Crystal	Case	Method	Remark	Result
bare Si(001)-2×1 surface	reaction As2(g) → As2* (adsorption of a growth species), 2.36 nm² cell	HSE06-D3(BJ)//r2SCAN+rVV10	not checked against measurements	adsorption energy E(surface + adsorbate) − E(surface) − E(free adsorbate) -4.30 eV
one Ar atom on free-standing monolayer h-BN with a triangular nine-atom hole (six B and three N) whose 9 rim atoms each carry one H	-	rev-vdW-DF2 on r2SCAN+rVV10 geometries	r2SCAN+rVV10 missed its lab check on the few such cases measured	E_ads (physisorption, negative = bound) -0.118 eV
bare GaN(0001)-2×2 surface with Ga adatoms	reaction AlCH3(g) → AlCH3* (adsorption of a growth species), 1.05 nm² cell	HSE06-D3(BJ)//r2SCAN+rVV10	not checked against measurements	adsorption energy E(surface + adsorbate) − E(surface) − E(free adsorbate) -3.17 eV
lone CH4 molecule on a substrate-free, pristine SiO2 sheet with the hexagonal bilayer structure	-	rev-vdW-DF2 on r2SCAN+rVV10 geometries	r2SCAN+rVV10 missed its lab check on the few such cases measured	E_ads (physisorption, negative = bound) -0.113 eV; energy at the in-pore minimum relative to the free gas 0.434 eV
AlCl3 adsorbed on bare amorphous HfO2	coverage 0.84 per nm², intact	ωB97M-V//r2SCAN+rVV10	not checked against measurements; one small patch, and a learned potential made the glass	adsorption energy using one-half the total energy of free Al2Cl6 as the zero -3.10 eV
single He atom on free-standing nanoporous graphene (one hexagon of six C atoms removed, 6 pore-edge atoms substituted by N)	-	HSE06-D3(BJ) on r2SCAN+rVV10 geometries	r2SCAN+rVV10 missed its lab check on the few such cases measured	E_ads (physisorption, negative = bound) -0.030 eV
clean GaP(001)-2×4 with mixed dimers	reaction GaCl(g) → GaCl* (adsorption of a growth species), 2.36 nm² cell	HSE06-D3(BJ)//r2SCAN+rVV10	not checked against measurements; a bond of the slab itself opens	adsorption energy (negative if bound) -1.41 eV
one H2 molecule on free-standing monolayer 1H-MoS2 with O in place of one S of the upper face	-	HSE06-D3(BJ) on r2SCAN+rVV10 geometries	r2SCAN+rVV10 missed its lab check on the few such cases measured	adsorption energy (in its physisorption well on the upper side, negative if bound) -0.107 eV
AlCl3 on mono-Cl-terminated Ge(100)-(2×1), both dimer atoms carrying one Cl each	coverage 0.78 per nm², intact	ωB97M-V//r2SCAN+rVV10	not checked against measurements	adsorption energy using one-half the total energy of free Al2Cl6 as the zero -0.37 eV
BH3-adsorbed hydroxylated α-Al2O3 (0001) surface, 15.3 bridging OH groups/nm²	coverage 0.73 per nm², intact	r2SCAN+rVV10	not checked against measurements	adsorption energy using one-half the total energy of free B2H6 as the zero -0.62 eV
H(ads) on the (Co,Si)-terminated (100) face of CoSi	1.3 H atoms/nm², most stable site	BEEF-vdW on rescaled rev-vdW-DF2 geometries	the same calculation in rev-vdW-DF2 missed its lab check on pure metals; the clean slab may be magnetic	adsorption energy of H relative to ½ H2(g) (negative = exothermic) -0.08 eV
one NH3 molecule on free-standing monolayer h-BN with a ten-atom hole (two fused rings) whose 8 rim atoms each carry one H	the relaxed defect's two sides differ, and one is called the upper	RPBE-D3(0) on r2SCAN+rVV10 geometries	r2SCAN+rVV10 missed its lab check on the few such cases measured	adsorption energy (in its physisorption well on the upper side, negative if bound) -0.380 eV
single Kr atom on pristine freestanding graphene	-	r2SCAN+rVV10	r2SCAN+rVV10 missed its lab check on the few such cases measured	E_ads (physisorption, negative = bound) -0.123 eV
AlCl3 adsorbed on Mo(110), with half a layer of O in threefold hollows (2×1)	coverage 0.89 per nm², intact	rev-vdW-DF2	not checked against measurements; at best metastable, as a reacted form is lower in r2SCAN+rVV10	adsorption energy using one-half the total energy of free Al2Cl6 as the zero -1.31 eV
atomic H on the Ni/Si-terminated NiSi(010) surface	axes b < a < c, 1.7 H atoms/nm², most stable site	rev-vdW-DF2	this method missed its lab check on pure metals	adsorption energy of H relative to ½ H2(g) (negative = exothermic) -0.41 eV
one Ne atom on free-standing graphene with a six-atom hole (one ring) whose 6 rim atoms each carry one H	-	rev-vdW-DF2 on r2SCAN+rVV10 geometries	r2SCAN+rVV10 missed its lab check on the few such cases measured	E_ads (physisorption, negative = bound) -0.041 eV
one H2 molecule on free-standing monolayer 1H-WSe2 with one Se vacancy in the upper face	-	rev-vdW-DF2 on r2SCAN+rVV10 geometries	r2SCAN+rVV10 missed its lab check on the few such cases measured; the molecule can also react with the sheet	adsorption energy (in its physisorption well on the upper side, negative if bound) -0.087 eV
BH3/CoSi2(111) adsorption system, bare substrate with Si-Co-Si trilayer termination	coverage 0.91 per nm², intact	rev-vdW-DF2	not checked against measurements	adsorption energy using one-half the total energy of free B2H6 as the zero -0.47 eV
clean GaAs(001) with the c(4×4)β reconstruction	reaction As2(g) → As2* (adsorption of a growth species), 1.28 nm² cell	rev-vdW-DF2//r2SCAN+rVV10	not checked against measurements; a bond of the slab itself opens; includes a rearrangement of the surface	adsorption energy E(surface + adsorbate) − E(surface) − E(free adsorbate) -1.02 eV
AlMe3 adsorbed on fluorinated bixbyite Y2O3(111), with 3.1 bridging F per nm²	coverage 0.52 per nm², intact	RPBE-D3//r2SCAN+rVV10	not checked against measurements	adsorption energy referenced to half a gas-phase Al2Me6 dimer -1.62 eV
AlCl3 on the rutile SnO2(110) facet, hydroxylated with 4.7 terminal and 4.7 bridging OH per nm²	coverage 0.78 per nm², intact	ωB97M-V//r2SCAN+rVV10	not checked against measurements; depends on the slab's thickness; a bond of the surface opens	adsorption energy using one-half the total energy of free Al2Cl6 as the zero -1.62 eV
BH3 adsorbed on Ru(0001)-(2×2)-O with 0.25 ML O in hcp hollows	coverage 0.99 per nm², intact	r2SCAN+rVV10	not checked against measurements; at best metastable, as a reacted form is lower in r2SCAN+rVV10	adsorption energy using one-half the total energy of free B2H6 as the zero -1.32 eV
atomic S on the Al/Ir-terminated IrAl(110) surface	2.0 S atoms/nm², most stable site	rev-vdW-DF2	this method missed its lab check on pure metals	adsorption energy E_ad of sulfur with μ_S = E(H2S) − E(H2) (gas-phase molecules, E_ad < 0 exothermic) -1.57 eV
BH3 on the bare (101) surface of anatase TiO2	coverage 0.86 per nm², intact	RPBE-D3//r2SCAN+rVV10	not checked against measurements	adsorption energy using one-half the total energy of free B2H6 as the zero -0.32 eV
one H2 molecule on free-standing graphene with a divacancy whose 4 rim atoms are replaced by O	-	rev-vdW-DF2 on r2SCAN+rVV10 geometries	r2SCAN+rVV10 missed its lab check on the few such cases measured	E_ads (physisorption, negative = bound) -0.073 eV
H* on Ir(100)	1.7 H atoms/nm², most stable site	r2SCAN+rVV10 on rescaled rev-vdW-DF2 geometries	the same calculation in rev-vdW-DF2 missed its lab check on pure metals; the real surface reconstructs, unlike this one; not fully relaxed	adsorption energy of H relative to ½ H2(g) (negative = exothermic) -0.78 eV
AlCl3 on θ-TaN(0001) with a full NH layer in place of the next N layer	coverage 1.12 per nm², intact	vdW-DF2	not checked against measurements; an idealized termination; a bond of the surface opens	adsorption energy using one-half the total energy of free Al2Cl6 as the zero -0.94 eV
N_ad on NiSi2(111) (Si termination)	2.0 N atoms/nm², most stable site	BEEF-vdW on rescaled rev-vdW-DF2 geometries	the same calculation in rev-vdW-DF2 missed its lab check on pure metals	reaction energy ΔE of NH3(g) → N(ads) + 3/2 H2(g) (ΔE < 0 exothermic) 1.48 eV
AlMe2Cl adsorbed on β-Si3N4(0001) with 6.0 Cl and 6.0 NH per nm²	coverage 0.67 per nm², intact	r2SCAN+rVV10	not checked against measurements; at best metastable, as a reacted form is lower in r2SCAN+rVV10	adsorption energy relative to half a free dimethylaluminum chloride molecule, [AlMe2Cl]2 0.29 eV
Cl_ad on Al3Ta(110) (Al termination)	1.4 Cl atoms/nm², most stable site	RPBE on rescaled rev-vdW-DF2 geometries	the same calculation in rev-vdW-DF2 missed its lab check on pure metals	adsorption energy (Cl taken from gaseous HCl minus ½ H2, negative if exothermic) -1.26 eV
atomic O on the Si-terminated tetragonal WSi2(112) surface	1.2 O atoms/nm², most stable site	r2SCAN+rVV10 on rescaled rev-vdW-DF2 geometries	the same calculation in rev-vdW-DF2 missed its lab check on pure metals	adsorption energy E_ad of oxygen with μ_O = E(H2O) − E(H2) (gas-phase molecules, E_ad < 0 exothermic) -1.15 eV
one He atom on free-standing monolayer h-BN with a six-atom hole (one ring) whose 6 rim atoms each carry one H	-	HSE06-D3(BJ) on r2SCAN+rVV10 geometries	r2SCAN+rVV10 missed its lab check on the few such cases measured	E_ads (physisorption, negative = bound) -0.011 eV